[HLE17] zirconium platinum lead silicide Zr2Pt2PbSi (#160): electron effective mass = 0.87 electron masses
[GGA-PBEsol] K2Lu4TaNbO12 (#8) (remark: doubtful): electron effective mass = 2.57 electron masses